Computed values

Calculations on R-3m RbSmS2(0001) on R-3m Sb2Te3(0001) with r2SCAN+rVV10 yield an interface separation energy of 0.232 J/m2, a minimum atom–atom distance between film and substrate of 3.87 angstrom and an interface dipole Δ of -1.94 eV.

With r2SCAN+rVV10, we obtain for a hexagonal zirconium (10-11)/hexagonal Al$_5$C$_3$N (0001) stack, lattice match 2 a minimum atom–atom distance between film and substrate of 2.40 angstrom and an interface dipole Δ of 0.438 eV.